Computed values

r²SCAN gives Cs3Na2Ti8O18 (space group Pm) a V/N of 14 A^3/atom.